Simulation summary

Crystal	Case	Method	Remark	Ground-state q_Bader(O) [e]	Final-state partial charge on O from Bader analysis, including the charge of the core hole [e]	Highest minus lowest initial-state O 1s core-level shift (CLS) among like atoms [eV]
Mo(110), with half a layer of O in threefold hollows (2×1)	surface O atom (bonded to 3 Mo, and to Ti of the adsorbate; 0.1 Å above the adsorbate-free surface's top heavy atom; one of 2 alike) beside the adsorbed product of the step Ti(NMe2)4 → Ti(NMe2)3* + NMe2*, coverage 0.89 per nm²	r²SCAN on r²SCAN+rVV10 geometries	the product may have lower forms	-1.19	-0.80	0.25